Simulation summary

compound & symmetry & system & method & remark & result \\
\hline
F in place of one Al atom in the top plane of the Al-terminated γ-TiAl(110) surface & - & indices of the four-atom cell, F relaxes off the site & RPBE on rescaled rev-vdW-DF2 geometries & the same calculation in rev-vdW-DF2 missed its lab check on pure metals & F_Al defect formation energy with chemical potentials fixed by gas-phase HF minus ½ H2 for F and the elemental solid for Al -0.14 eV; segregation energy relative to the equivalent site 5.5 Å below the surface (negative if this site is favored) -2.17 eV \\
InGaZnO4 & P2/m & Al on Ga's site next to N on O's site, Ga and Zn ordered in rows, charge +2, spin 1/2, on the O site with 2 Ga and 2 Zn at a mean 1.99 Å, about Cs symmetry, nucleus: O with 1 N at 1.37 Å, 1 Al at 2.04 Å and 1 In at 2.23 Å, 1.37 Å from the atom with the most spin & r²SCAN on HSE06 geometries & - & ¹⁷O NQCC -10.9 MHz; site spin magnetisation (Voronoi-cell integration) 0.321 electrons \\
bare Ru(0001) slab & - & reaction CH3O3S* → CH3O2S* + O* at a full inhibitor layer of methanesulfonic acid (bound by MeSO3H → CH3SO3* + ½ H2; 5.7 per nm²), 1.57 nm² supercell & optB88-vdW//r²SCAN+rVV10 & r2SCAN+rVV10 missed its lab check on layers' densities and losses; the products may lie far above their lowest places & reaction energy to the adsorbed products 1.12 eV \\
La3GaBr3 & Pm-3m & geometry optimized at the r²SCAN level & GGA-PBEsol & without dispersion, so weakly bound layers or chains may lie too far apart & ρ₀λ figure of merit in the constant-mean-free-path approximation 48.1 ×10⁻¹⁶ Ω m² \\
polar Pca2₁ phase of HfO2 with 3.12 cat.% Mg and compensating vacancies on 1.56% of O sites & - & (001) film, biaxial strain ε = +3%, one quasi-random cation arrangement in a Hf31MgO63 cell & r²SCAN+rVV10 & - & mean BEC of Mg 2.23 e; mean BEC of Hf 5.16 e; mean BEC of O -2.57 e \\
B1 magnesium monoxide & - & C incorporated on the O sublattice, charge state 0, 2 unpaired spins, defect concentration 1e20 cm⁻³ & PBEsol (partly with r²SCAN force constants) + T-matrix and Boltzmann transport & the same calculation in r2SCAN missed its lab check; leaves out scattering by the defect's spin or reorientation; the change in the bonds probably reaches beyond the atoms calculated & drop in κ_lat at room temperature 18 %; extra thermal resistivity at room temperature 4.2 m K/kW \\
a Si dangling bond (backed by three O) near the interface of SiO2 on Si(001) (model 2) & - & 2.6 Å into the amorphous SiO2 from interface 1 & HSE & one site in one model; its depth differs with its charge; this method missed its lab check & E(+1/0) − E_V, with E_V of Si 0.01 eV; E_CBM(Si) − ε(+1/0) 1.11 eV; E_t − E_v (+1/0), a-SiO2 3.78 eV; E_C − E_t (+1/0, a-SiO2) 3.69 eV \\
amorphous HfO2 with 6.7 OH/nm² & - & tetrakis(dimethylamido)hafnium adsorbed on a full inhibitor layer of 2,2,6,6-tetramethyl-3,5-heptanedione (enol) (bound by Hthd + OH* → C11H19O2* + H2O; 1.7 per nm²), surface cell area 1.19 nm², p = 10 Pa & transition-state theory on optB88-vdW//r²SCAN+rVV10 & not checked against measurements; one patch of a glass that a learned potential made; with estimated vibrations & log10 of the equilibrium fractional coverage by the intact molecule at 250 °C, ignoring reactions -7.3 \\